First-principles data

At the r2SCAN meta-GGA level, Cr4AlB6 MAB phase shows a lattice constant a of 2.931 Å, a lattice constant b of 21.24 Å and a lattice constant c of 2.917 Å. At the DFT (PBEsol) level, BaSr3Ir4 in Pm shows a theoretical band gap of 0.00 eV. According to DFT (PBEsol), the (11-20) surface of NiCo2Ge2 in P-6m2 (3.9 Å film) (remark: not the ground state) has a work function of 4.77 eV. According to vdW-DF-cx, MgRh2PdB in P4/mmm has a density of states within about 0.4 eV of the Fermi level of 0.781 states/eV per atom. According to HSE06 hybrid DFT, Cr3Si-type Ta3Si has a density of states within about 0.4 eV of the Fermi level of 0.780 states/eV per atom. According to DFT (PBEsol), the MgMnAu2 (110) surface in Fm-3m (6.8 Å thin film) has a density of states within about 0.2 eV of the Fermi level of 0.483 states/eV per atom and a largest spin moment on one atom of 4.085 μB. At the r2SCAN meta-GGA level, the La3Zn2 (101) surface in I4/mmm (7.3 Å thin film) shows a mean distance to the nearest neighbour of 3.073 Å, a distance between the film's outermost nuclei of 6.398 Å and a shortest distance between two atoms of 3.004 Å. According to DFT-LDA, chalcopyrite AgInSe2 in I-42d has a theoretical band gap of 0.00 eV. Experiment gives it a band gap of 1.24 eV (chalcopyrite, 300 K). According to DFT (PBEsol), the RuO3 (11-20) surface in P6_322 (9.4 Å thin film) has a surface energy of 0.76 J/m². According to PBEsol+DMFT, Sr2TiRuO6 in Fm-3m has a largest lasting moment of a d shell in the paramagnet of 1.531 μB and a largest instantaneous moment of a d shell of 1.978 μB. According to DFT (PBEsol), Al3Ga2N3As2 in C2 has a volume of 14.7 Å³ per atom. At the r2SCAN meta-GGA level, Sr5LuO12 in P1 (middle impurity pair) shows a theoretical widest gap near the Fermi level of 3.106 eV and a theoretical gap between filled and empty levels of 3.106 eV. At the r2SCAN+D3(BJ)-ATM level, the N_S defect (site 2 of 4) in Hf2S2SeTe in P1 (1 out of 8) shows a substitution energy of 1.43 eV. According to PET-MAD-S 1.6 (machine-learned potential), the (001) surface of Ba3Ca4 in I4/mmm (15.5 Å film) has a surface energy of 0.28 J/m². At the DFT (PBEsol) level, the V_Ga^{0} defect (site 2 of 3) in InGa5Al2N8 in C222 (relative to the pure elements, supercell of 32 atoms) shows a formation energy of 7.45 eV. According to PET-OMAD-S (machine-learned potential), the Al_La^{0} defect (site 1 of 4) in La9AlSn2 in P4/mmm (relative to the pure elements, supercell of 24 atoms) has a formation energy of -0.56 eV.